DFT (PBEsol) predicts that the Li-Au-Ag-Cd compound Li$_2$AuAgCd$_4$ (R3m) has an enthalpy of formation of -0.2 eV per atom.
DFT (PBEsol) predicts that the Ag-Sn compound Ag$_3$Sn (I4/mmm) has an enthalpy of formation of 0.0 eV per atom. As measured, Ag3Sn (Pmmn) has a formation enthalpy of -16.8 kJ/mol (298 K).
DFT (PBE) predicts that SSe$_3$W$_2$ (P-6m2) (remark: doubtful: it includes the strain energy of another functional's geometry) has an enthalpy of formation of -0.6 eV per atom.
DFT (PBE) predicts that the Tb-Fe-Cu-Pb compound Tb$_3$Fe$_2$Cu$_2$Pb$_4$ (C2/m) has an enthalpy of formation of -0.2 eV per atom.